compound, case, theory, remark, result
clean W(110) surface, "reaction [C5H14NSi]* + Si2Cl6 → Cl* + [C5H14NSi]Si(SiCl3)Cl2* at a full inhibitor layer of (dimethylamino)trimethylsilane (bound by SiMe3(NMe2) → SiC5H14N* + ½ H2; 2.0 per nm²), 1.48 nm² supercell, gas pressure 10 Pa", transition-state theory on rev-vdW-DF2//r²SCAN+rVV10, "not checked against measurements; an unconfirmed saddle; the product can fall back, so it assumes a further step that takes 1 s; with estimated vibrations", "log10 of net reaction events per site per second at 250 °C, disregarding competing reactions -14.2; log10 of net reaction events per site per second at 400 °C, disregarding competing reactions -14.2; log10 of net reaction events per site per second at 550 °C, disregarding competing reactions -14.2"
bare Ru(0001), "reaction MoCl5 → MoCl4* + Cl* at a full inhibitor layer of butylphosphonic acid (bound by BuPO3H2 → PC4H10O3* + ½ H2; 5.7 per nm²), less one molecule per cell,, 1.57 nm² cell, gas at 10 Pa", transition-state theory on r²SCAN+rVV10, "not checked against measurements; an inhibitor lifts off the surface, over an unknown barrier; each molecule is taken to wait as the bound ion; from a constrained structure, not a true saddle; includes a rearrangement of the surface; other bonds change too; the adsorbed precursor is ionized, so this holds only at about one per cell; the inhibitors move aside, over an unknown barrier; the reference layer relaxed to a lower form; the top may be a constrained point on the way into the layer; with estimated vibrations", "log10 of net reaction events per site per second at 550 °C, disregarding competing reactions -0.8"
"Si(110), with one H on each top Si atom", "reaction Si-H* + HfCl4 → Si-Cl* + HfHCl3, 1.25 nm² cell, gas at 10 Pa", transition-state theory on ωB97M-V//r²SCAN+rVV10, r2SCAN+rVV10 missed its lab check on sticking probabilities, "log10 of net reaction events per site per second at 150 °C, disregarding competing reactions -13.6; log10 of net reaction events per site per second at 250 °C, disregarding competing reactions -11.1; log10 of net reaction events per site per second at 350 °C, disregarding competing reactions -9.3; log10 of net reaction events per site per second at 450 °C, disregarding competing reactions -8.1"
clean Cu(111) surface, "reaction [C6H6N]* + HfCp2Me2 → Me* + [C6H6N]Hf(C5H5)2Me (HfCp2Me2 = bis(cyclopentadienyl)dimethylhafnium) at a full inhibitor layer of aniline (bound by aniline → C6H6N* + ½ H2; 5.4 per nm²), less one molecule per cell,, 1.48 nm² supercell, gas pressure 10 Pa", transition-state theory on rev-vdW-DF2//r²SCAN+rVV10, "not checked against measurements; a surface atom is drawn up, over an unknown barrier; an inhibitor lifts off the surface, over an unknown barrier; from a constrained structure, not a true saddle; with estimated vibrations", "log10 of net reaction events per site per second at 150 °C, disregarding competing reactions -14.3; log10 of net reaction events per site per second at 250 °C, disregarding competing reactions -12.0; log10 of net reaction events per site per second at 350 °C, disregarding competing reactions -10.3"
"AlN(0001), with NH2 on three in four of the top Al atoms and NH3 on the rest, carrying the product of RuCpEt(CO)2 → Ru(C5H5)Et(CO)* + CO", "reaction Ru(C5H5)Et(CO)* + H2 → Ru(C5H5)Et(CO)(H2) (which leaves the surface, with the co-reactant's H-H bond parted), 1.00 nm² supercell, gas pressure 10 Pa", transition-state theory on rev-vdW-DF2//r²SCAN+rVV10, not checked against measurements; the polar slab has an unscreened field; the precursor's own reaction is doubtful, "log10 of net reaction events per site per second at 150 °C, disregarding competing reactions -2.2; log10 of net reaction events per site per second at 250 °C, disregarding competing reactions -0.8; log10 of net reaction events per site per second at 350 °C, disregarding competing reactions 0.2; log10 of net reaction events per site per second at 450 °C, disregarding competing reactions 0.9"
surface-hydroxylated (1̄11)-oriented monoclinic HfO₂ carrying 2.3 terminally bound and 2.3 bridged OH per nm², "reaction O-[C3H9Si]* + HfCl4 → O-HfCl3* + [C3H9Si]Cl at a full inhibitor layer of (dimethylamino)trimethylsilane (bound by SiMe3(NMe2) + H* → SiC3H9* + C2H7N; 3.1 per nm²), 1.31 nm² supercell, gas pressure 10 Pa", transition-state theory on ωB97M-V//r²SCAN+rVV10, not checked against measurements; a higher saddle may lie on the way; with estimated vibrations, "log10 of net reaction events per site per second at 150 °C, disregarding competing reactions -25.0; log10 of net reaction events per site per second at 250 °C, disregarding competing reactions -20.5; log10 of net reaction events per site per second at 350 °C, disregarding competing reactions -17.4"
"dehydrated amorphous SiO₂ with 1.4 free OH groups per nm² and strained, exposed Si atoms", "reaction O-H* + Hf(MeCp)2Me(OMe) → O-Hf(MeCp)2(OMe)* + CH4 (Hf(MeCp)2Me(OMe) = methoxo(methyl)bis(methylcyclopentadienyl)hafnium), 1.45 nm² supercell, gas pressure 10 Pa", transition-state theory on rev-vdW-DF2//r²SCAN+rVV10, this method missed its lab check on sticking probabilities; one patch of a glass that a learned potential made; the slab has a lower form; with estimated vibrations, "log10 of net reaction events per site per second at 150 °C, disregarding competing reactions -5.9; log10 of net reaction events per site per second at 250 °C, disregarding competing reactions -4.2; log10 of net reaction events per site per second at 350 °C, disregarding competing reactions -4.3; log10 of net reaction events per site per second at 450 °C, disregarding competing reactions -4.4"
"bare cubic TaN(100), distorted", "reaction Mo(C6H6)2 → C12H11Mo* + H* (by C-H scission, on the surface's metal atoms), 1.54 nm² cell, gas at 10 Pa", transition-state theory on rev-vdW-DF2//r²SCAN+rVV10, "this method missed its lab check on sticking probabilities; a lower, reacted state exists; a structure isn't fully relaxed; its electronic state is in doubt; the ideal slab's distortion is peculiar to this cell; the saddle may be that of another motion; with estimated vibrations", "log10 of net reaction events per site per second at 150 °C, disregarding competing reactions -10.7; log10 of net reaction events per site per second at 250 °C, disregarding competing reactions -8.9; log10 of net reaction events per site per second at 350 °C, disregarding competing reactions -7.5; log10 of net reaction events per site per second at 450 °C, disregarding competing reactions -6.6"
pristine (100) surface of TiN, "reaction Ru(EtCp)(NC4H4) → C11H12NRu* + H* (by C-H scission, on the surface's metal atoms; Ru(EtCp)(NC4H4) = (ethylcyclopentadienyl)(pyrrolyl)ruthenium) at a full inhibitor layer of acetylacetone (enol) (bound by Hacac → C5H7O2* + ½ H2; 3.4 per nm²), 1.78 nm² supercell, gas pressure 10 Pa", transition-state theory on r²SCAN+rVV10, "not checked against measurements; from a constrained structure, not a true saddle; its electronic state is in doubt; the final products' energy is unknown; with estimated vibrations", "log10 of net reaction events per site per second at 150 °C, disregarding competing reactions -50.0; log10 of net reaction events per site per second at 250 °C, disregarding competing reactions -40.7; log10 of net reaction events per site per second at 350 °C, disregarding competing reactions -34.3"
amorphous Al₂O₃ surface with an OH density of 7.2 nm⁻², "reaction O-H* + MoO2Cl2 → O-MoO2Cl* + HCl at a full inhibitor layer of octylphosphonic acid (bound by OctPO3H2 → OctPO3H2*; 4.5 per nm²), less one molecule per cell,, 1.11 nm² supercell, gas pressure 10 Pa", transition-state theory on ωB97M-V//r²SCAN+rVV10, "not checked against measurements; from a constrained structure, not a true saddle; one patch of a glass that a learned potential made; the reference layer relaxed to a lower form; the slab has a lower form; the top may be a constrained point on the way into the layer; with estimated vibrations", "log10 of net reaction events per site per second at 250 °C, disregarding competing reactions -1.6; log10 of net reaction events per site per second at 400 °C, disregarding competing reactions -1.3; log10 of net reaction events per site per second at 550 °C, disregarding competing reactions -1.1"
clean Ir(111) surface, "reaction HfCp(NMe2)3 → Hf(NMe2)3* + C5H5* (HfCp(NMe2)3 = (cyclopentadienyl)tris(dimethylamido)hafnium), 1.02 nm² supercell, gas pressure 10 Pa", transition-state theory on r²SCAN+rVV10, "this method missed its lab check on sticking probabilities; crowded by its periodic images; the adsorbed molecule has a nearly broken bond; the product can fall back, so it assumes a further step that takes 1 s; with estimated vibrations", "log10 of net reaction events per site per second at 150 °C, disregarding competing reactions -8.9; log10 of net reaction events per site per second at 250 °C, disregarding competing reactions -4.7; log10 of net reaction events per site per second at 350 °C, disregarding competing reactions -2.9; log10 of net reaction events per site per second at 450 °C, disregarding competing reactions -2.7"
amorphous Si₃N₄ functionalized with fluorine at 4.3 atoms/nm² and NH at 4.3 groups/nm², "reaction Ru(dmbd)(CO)3 → Ru(dmbd)(CO)2* + CO (Ru(dmbd)(CO)3 = tricarbonyl(2,3-dimethylbutadiene)ruthenium), 1.16 nm² supercell, gas pressure 10 Pa", transition-state theory on rev-vdW-DF2//r²SCAN+rVV10, this method missed its lab check on sticking probabilities; a higher saddle may lie on the way; an unconfirmed saddle; an upper limit; its edge-sharing tetrahedra may be unusually reactive; one patch of a glass that a learned potential made; the slab has a lower form, "log10 of net reaction events per site per second at 150 °C, disregarding competing reactions -14.4; log10 of net reaction events per site per second at 250 °C, disregarding competing reactions -11.7; log10 of net reaction events per site per second at 350 °C, disregarding competing reactions -9.9; log10 of net reaction events per site per second at 450 °C, disregarding competing reactions -8.6"